DFT results

With LAK on r2SCAN geometries, we obtain for an O atom (bonded to 1 Ga and 3 Zn at 1.86 to 2.22 Å) in Ga-Zn-O in the amorphous phase (Ga:Zn at. ratio 1:1) (pristine, quenched model 3) (remark: such values missed their lab check; a learned potential made the glass) a C_Q(¹⁷O) of 3.36 MHz.

Calculations on the reaction RuCp2* → Ru(Cp)* + (Cp)* on Al-terminated RuAl(100) precovered with 22.3 Ru per nm² (supercell area of 1.61 nm²) with harmonic transition-state theory on rev-vdW-DF2 (remark: this method missed its lab check on clean surfaces' barriers; the program warned about an electronic state; the search may have missed a lower arrangement of the layer; may be too fast, as any rise to the separated fragments isn't counted) yield a log10 of the reaction probability per gas-surface collision at 300 °C of 0.0.

With r2SCAN on HSE06 geometries, we obtain for Mn on Ga's site next to a vacancy of Ga in wurtzite GaN (P63mc) (charge 0, spin 5/2, about Cs symmetry, nucleus: N with 3 Ga at 1.92 to 1.93 Å, 3.86 Å from the atom with the most spin, mean of 2 alike) (remark: may be spin-contaminated; in a test radical the isotropic part was over 25% off the all-electron value) a ¹⁴N isotropic hyperfine coupling constant of 11.7 MHz and a ¹⁴N dipolar HFCC A$_{dip}$ (A∥ = A$_{iso}$ + 2A_dip) of 7.19 MHz.

Calculations on an O atom (bonded to 2 Ga and 1 Zn at 1.80 to 2.10 Å) in Ga-Zn-O in the amorphous phase (Ga:Zn at. ratio 5:1) (pristine, quenched model 7) with r2SCAN with semicore states (remark: such values missed their lab check; a learned potential made the glass) yield a C_Q(¹⁷O) of 5.19 MHz.

With HSE06, we obtain for a defect pair of a silicon antisite on the hafnium site and an aluminum substitutional on silicon in zircon-type hafnium(IV) silicate (lowest-energy structure taken separately for each charge) (remark: the pair may not be bound; not checked against measurements) a relaxation volume for q = -3, E$_F$ at the VBM of 17.3 Å³, a relaxation volume for q = -3, E$_F$ at the CBM of 5.4 Å³, a change in formation energy per unit tensile biaxial strain in the (001) plane for charge state -3 with the Fermi level at the valence band maximum of -240 meV/%, a lowest slope of formation energy vs. tensile strain among defect orientations, uniaxial stress along [100], charge -3, Fermi level at the valence band maximum of -120 meV/% and a formation energy change per unit tensile strain under [100] uniaxial stress, highest value over orientations, q = -3, E$_F$ at the valence band maximum of -109 meV/%.

With r2SCAN, we obtain for O on N's site with added H near the interface of Al2O3 on Al0.25Ga0.75N(0001) (3.6 Å deep in Al$_{0.25}$Ga$_{0.75}$N, interface 1, Ga-face (0001) Al$_{0.25}$Ga$_{0.75}$N/Al$_2$O$_3$) (remark: one site in one model; the passivant doesn't stay bonded at the defect; not checked against measurements) an E$_{bind}$ of H (isolated-atom reference, positive = stable against loss of the atom), same charge +1 with and without the atom of -0.44 eV.

Calculations on the mean spectrum of 8 random O atoms in amorphous In-Ga-Zn oxide (In:Ga:Zn = 2:2:1) (defect-free, quenched sample 6, 1 eV broadening, energy scale calibrated to ZnO's measured peak) with r2SCAN with a full core hole (remark: such values missed their lab check; a learned potential made the glass) yield an oxygen K-edge photoabsorption onset (defined by σ reaching 0.25 Mb) of 531.92 eV, a center of mass of the O K-edge XAS spectrum between 528 and 548 eV of 538.57 eV, a location of the 1st of 2 maxima in the O K-edge absorption cross-section of 534.0 eV and an absorption peak position E$_{peak}$ at the O K edge (peak 2 of 2) of 538.1 eV.

With PBEsol on r2SCAN+rVV10 geometries, we obtain for a free-standing (101) film of 5 cation layers cut from tetragonal (P42/nmc) HfO2 (indexed on a 3.6 × 3.6 × 5.2 Å cell, with 4 × (O replaced by NH) on each face per 45 Å² cell) (remark: not checked against measurements; the bare film is only metastable; it may have no barrier to the lower form; only metastable) an energy of reaction of the bare film with NH$_3$ to release H$_2$O, per O replaced by NH (exothermic if negative) of 1.036 eV.

With RPBE, we obtain for one In adatom on a θ-TaN(0001) slab whose next N layer is wholly NH (no reaction with the surface) (remark: the same calculation in r2SCAN+rVV10 missed its lab check; an idealized termination) an adsorption energy relative to the isolated gas-phase atom (positive = exothermic) of 1.17 eV.

Calculations on polar orthorhombic (Pca21) HfO2 with Ba on 6.25% of the cation sites and compensating vacancies on 3.12% of the O sites ((111) film at -2% biaxial strain, one quasi-random Hf30Ba2O62 cell, single domain, axis 1 the long one and 3 along the polarization as counted from fluorite) with PBEsol (remark: not checked against measurements) yield a C11 of 369 GPa, a C22 of 304 GPa, a C33 of 305 GPa, a C23 of 83 GPa, a C13 of 103 GPa and a C12 of 132 GPa.

Calculations on a defect pair of a vacancy on the oxygen sublattice and an yttrium substitutional on aluminum in α-aluminum(III) oxide (R$\bar{3}$c, No. 167) (charge +1, spin 1/2, about C1 symmetry, nucleus: Al with 5 O at 1.75 to 1.97 Å, 3.83 Å from the atom with the most spin) with r2SCAN on HSE06 geometries yield a ²⁷Al C$_Q$ of 5.58 MHz and a net unpaired spin inside the atomic Voronoi polyhedron of 0.080 electrons.

With r2SCAN, we obtain for polar orthorhombic (Pca21) Hf0.25Zr0.75O2 with Y on 12.5% of the cation sites and compensating vacancies on 3.12% of the O sites (stress-free, one quasi-random Zr21Hf7Y4O62 cell, uniform polarization reversal with the polar and spacer layers swapping roles) (remark: not checked against measurements; a more distorted form of the stress-free polar phase is lower) an energy barrier for polarization reversal of 29.3 meV per formula unit, an energy difference between the reversed and initial states at fixed dopant positions of 22.0 meV per formula unit and a spontaneous polarisation along c, taken as half the switched charge of 39.9 μC/cm².

With HISS, we obtain for an iron substitutional on lanthanum in A-lanthanum sesquioxide (total spin moment of 6 μB in the +1 charge state and 5 μB in the 0 charge state) (remark: such values missed their lab check) a spectral width of the emission at T = 0 K (e⁻ capture, initial q = +1) of 0.48 eV.

With ωB97M-V/C-PCM//B3LYP-D4, we obtain for the HF-induced splitting of the Si–N bond in a water-solvated silicon nitride cluster (Si(NH$_2$)$_2$(OH)-NHSiH$_3$) (1 M etchant, no further explicit water, associative path) (remark: this method missed its lab check; the change with temperature is unreliable; probably overstates the barrier, as another protonated group would leave first; ωB97M-V's Si-N barriers are far below those from measured etch rates) a log10 of the reaction rate per bond in 1/s from the Eyring equation at 80 °C with 1 M etchant of -5.4.

Calculations on inward diffusion of P at the Si-terminated TaSi2(10-12) surface (1.0 P atoms/nm², from its most stable site up to 2.15 Å deep to that 2.15 to 4.3 Å deep) with rev-vdW-DF2 (remark: not checked against measurements; a host atom moved far off its site; metastable, as a structure with a displaced host atom lies over 1 eV lower; a lower route may have been missed; the saddle leads to a state with a displaced host atom; not the effective barrier, as the route passes a lower minimum that would trap the atom) yield an energy of the saddle point relative to the starting site, without zero-point energy of 1.29 eV.

Calculations on a Ge•(Si₂Ge) dangling bond near the relaxed Si$_{0.5}$Ge$_{0.5}$(001)/SiO$_2$ boundary (0.5 Å into the Si0.5Ge0.5 from interface 2, total charge 0, reaction: Ge-H + H2O → Ge-OH + H2) with r2SCAN+rVV10 (remark: one path at one site in one model; not checked against measurements) yield a relative energy of the initial configuration (zero: neutral passivated defect alone + gaseous H$_2$O) of -0.50 eV and a relative energy of the transition structure (zero: neutral passivated defect alone + gaseous H$_2$O) of 1.68 eV.